OH-terminated amorphous SiO<sub>2</sub> (4.1 OH nm⁻²), C atom (in a molecule with no bond to the surface; bonded to H, C and 2 Co) of intact adsorbed dicobalt hexacarbonyl tert-butylacetylene, 0.69 nm⁻² coverage | r2SCAN on r2SCAN+rVV10 geometries (remark: one small patch, and a learned potential made the glass; the surface is metastable, as it has a lower form) | atoms-in-molecules (AIM) charge on C in the ground state -0.31 e | QTAIM charge of C in the presence of the core hole, including the hole's charge -1.25 e | gain in QTAIM electron population of the adsorbate due to the core hole (exaggerates the charge transfer) 0.06
(-111)-oriented monoclinic HfO<sub>2</sub> after surface hydroxylation (2.3 × 10¹⁴ terminal and 2.3 × 10¹⁴ bridging OH groups/cm²), C atom (bonded to 3 H and C; one of 3 alike) of intact adsorbed tBuCOOH, 0.76 nm⁻² coverage | r2SCAN on r2SCAN+rVV10 geometries (remark: at best metastable, as a reacted form is lower) | atoms-in-molecules (AIM) charge on C in the ground state -0.03 e | QTAIM charge of C in the presence of the core hole, including the hole's charge -1.09 e | gain in QTAIM electron population of the adsorbate due to the core hole (exaggerates the charge transfer) 0.09 | initial-state ΔBE(C 1s) range across like atoms (max − min) 0.17 eV